First-principles data

With r2SCAN, we obtain for CuAg2Zn3 [C2/m] a N_3d(E$_{F}$) of Cu in states/(eV·Cu atom) of 0.072, a N_4d(E$_{F}$) of Ag in states/(eV·Ag atom) of 0.035 and a N_3d(E$_{F}$) of Zn in states/(eV·Zn atom) of 0.005.
Calculations on monoclinic AuCa$_{2}$Si$_{2}$ [C2/m] with r2SCAN yield a number of 5d electrons per gold atom in filled states of 9.7, an occupied Au 5d band center relative to the Fermi level of -5.25 eV, a number of 3p electrons per silicon atom in filled states of 3.6 and an occupied Si 3p band center relative to the Fermi level of -2.51 eV.
With r2SCAN, we obtain for orthorhombic B$_{4}$NbV [Immm] a N_4d(E$_{F}$) of Nb in states/(eV·Nb atom) of 0.42, a N_3d(E$_{F}$) of V in states/(eV·V atom) of 0.98 and a N_2p(E$_{F}$) of B in states/(eV·B atom) of 0.067.
Calculations on orthorhombic Cu$_{2}$Ge$_{2}$La$_{3}$Rh$_{2}$Si$_{2}$ [Immm] with r2SCAN yield a real part of the dielectric constant at a wavelength of 633 nm of 2.1 and an imaginary relative permittivity (2nk) at 633 nm of 14.